DFT results

At the ωB97X-D3(BJ) level, gaseous In(NH2)(NHtBu)2⁺ (doublet, cation of: amidobis(tert-butylamido)indium) shows a zero-point energy of 8.195 eV.

At the ωB97X-D3(BJ) level, gaseous PdCp2⁺ (doublet, cation of: bis(cyclopentadienyl)palladium) (remark: a structure keeps a stray imaginary mode) shows a zero-point energy of 4.574 eV.

At the ωB97X-D3(BJ) level, gaseous La(allyl)3⁺ (doublet, cation of: tris(allyl)lanthanum) shows a zero-point energy of 5.628 eV.

At the ωB97X-D3(BJ) level, gaseous Ru(vtms)(CO)3⁻ (doublet, rearranged, anion of: tricarbonyl(vinyltrimethylsilane)ruthenium) shows a zero-point energy of 4.869 eV.